Computed values

2H-SiC (P63mc), (10-10) surface, 13.3 Å film, hydrogen-capped | HSE06@PBE | valence band maximum below the vacuum level 5.6 eV
Ag2S (silver sulfide) (Cmcm), (010)-oriented surface, 14.8 Å film | GGA-PBE | valence band maximum below the vacuum level 5.5 eV
wurtzite aluminum nitride (P6_3mc), (10-10)-oriented surface, 8.1 Å film | HSE06+D3(BJ)-ATM | valence band maximum below the vacuum level 6.3 eV [expt.: AlN (P63mc): ionisation energy = 9.5 eV (air-exposed epitaxial film, unchanged after sputter and anneal, synchrotron ARUPS)]
Ga2AsSb (P3m1), (11-20)-oriented surface, 6.3 Å film | GGA-PBE | valence band maximum below the vacuum level 5.0 eV